AlPO4 (Pnma, No. 62)
functional: DFT-r2SCAN
E_form: -2.84 eV atom⁻¹
measured: AlPO4 (phase not stated): formation enthalpy = -1733.8 kJ/mol (single crystal, 298 K)

FeAgAl2 (P4/nmm)
functional: DFT-r2SCAN
D_calc: 6.54 g/cm³
E_hull (compound itself excluded from the hull): 3 meV/atom
cohesive energy of the solid: 3.87 eV atom⁻¹
electronic density of states at the Fermi level N(EF): 0.09 per eV per atom

ordered Cs0.25Na1.75S5 (C2/c, No. 15)
functional: DFT-HSE06
E_form: -0.56 eV atom⁻¹

Al10Ge2O19 (Cmc2_1, No. 36), (110) face
functional: DFT-r2SCAN
specific surface energy: 1.45 J/m^2

Cs3AuPb2Sn2 (Pmmn, No. 59)
functional: r2SCAN+rVV10
modulus of rigidity: 7 GPa
Young's modulus of elasticity: 19 GPa

LiFe3Ni3SiP3 (P-6m2, No. 187)
functional: DFT-r2SCAN
E_form: -0.49 eV atom⁻¹

Ti2Ta4VCr11 (P3m1, No. 156)
functional: DFT-r2SCAN
atomic volume: 13.6 Å³/atom

Mn2WN3 (Cm, No. 8), (100) face
functional: DFT-r2SCAN
remark: perhaps lowered by a distortion
specific surface energy: 1.20 J/m^2